trigonal Ag2SrTeSe [P3m1] | r2SCAN+rVV10 | calculated least direct gap with spin-orbit coupling: 0.60 eV
monoclinic Ga2RuSc [P21/m] | DFT-r2SCAN | elastic constant (C44): 61.4 GPa | elastic constant (C55): 40.9 GPa | elastic constant (C66): 88.1 GPa | elastic constant (C15): -0.7 GPa | elastic constant (C25): 7.3 GPa | elastic constant (C35): -6.6 GPa